Compound, Space group, Case, Method, Remark, "Eem for hole capture at q = -3 (vertical, if radiative) [eV]"
monoclinic HfO₂, P2₁/c, "W_{Hf}–Hᵢ pair, M_tot = 1 μ_B at q = -2, M_tot = 0 μ_B at q = -3", DD-r²SCAN, the host also self-traps holes; such values missed their lab check, 4.82